DFT results

With LDA, we obtain for Ta4VC5 (I4/m) a TDDFT absorption depth at 30.4 nm of 6.5 nm, a TDDFT absorption depth at 58.4 nm of 6.0 nm, a TD-DFT reflectivity R at λ = 30.4 nm of 3.31 % and a TD-DFT reflectivity R at λ = 58.4 nm of 34.8 %.
Calculations on Ti$_2$NdNaO$_6$ (P-1, triclinic) with r2SCAN (remark: without LO-TO splitting) yield a highest phonon wavenumber at q = 0 (without LO–TO splitting) of 871 cm-1.
With r2SCAN, we obtain for CsIClF (P21/m) a cell volume per atom of 38.4 Å³ per atom.
With r2SCAN, we obtain for Ag$_2$Pd$_2$Li (R-3m, rhombohedral) a ρ of 9.39 g cm⁻³, an E$_{hull}$ (compound itself excluded from the hull) of 44 meV per atom, a cohesive energy E$_c$ of 3.28 eV/atom and a DOS(E$_F$) of 0.36 per eV per atom.
Calculations on WO$_2$F$_2$ (Cc, monoclinic) with r2SCAN+rVV10 yield a ρ of 5.88 g cm⁻³ and a cohesive energy E$_c$ of 5.77 eV/atom.
With r2SCAN+rVV10, we obtain for LiBeP (P4/nmm) an enthalpy of formation of -0.66 eV/atom.
In the lab, BaSiO3 (P212121) shows a density of 4.44 g/cm³. With r2SCAN+rVV10, we obtain for BaSiO$_3$ (Cmc2$_1$, orthorhombic) a ρ of 4.49 g cm⁻³ and a cohesive energy E$_c$ of 6.38 eV/atom.
With r2SCAN, we obtain for Nb$_3$CaBa$_2$O$_9$ (P-3m1, trigonal) an E$_p$,mid/E$_p$,max of the three principal plasma energies of 1, a mean interband contribution to Im ε between 800 and 2500 nm of 0.5, an average C$_{abs}$/V of a small sphere in water (λ = 700–1350 nm) of 51.2 μm² per μm³ and an average C$_{abs}$/V of a small sphere in water (λ = 400–700 nm) of 12.1 μm² per μm³.
In the lab, GaSe (mixed γ-ε) shows a smallest direct gap of 2.13 eV (single crystal, 1.5 K, at zone centre, mixed γ-ε stacking, exciton series fit). Calculations on GaSe (P3m1) with HSE06 yield a calculated direct band gap of 1.79 eV.
Calculations on GaPdMg (P6$_3$/mmc, hexagonal) with r2SCAN yield a hyperbolic window width ΔE of 0.00 eV, a C* (CIE L*C*h) of 17, a CIELAB lightness of 85, a redness (a*) of 10, a b* (yellowness/blueness) of 13 and a minimum plasma energy over polarizations of 6.80 eV.
Calculations on CuThLiP$_2$ (P-3m1, trigonal) with r2SCAN yield an enthalpy of formation of -1.05 eV/atom.
With r2SCAN, we obtain for Sr$_2$GeP$_4$ (I-42d, tetragonal) a cell volume per atom of 24.8 Å³ per atom.